DFT results

oxygen vacancy with incorporated chlorine near the interface between amorphous SiO2 and the amorphous InGaZnO4 beneath it, 0.8 Å deep in a-InGaZnO4, measured from interface 1 | HISS (remark: one site in one model; shallow levels aren't counted) | stable charge with the Fermi level at the VBM of amorphous InGaZnO4 3 e | stable charge with the Fermi level at the CBM of amorphous InGaZnO4 1 e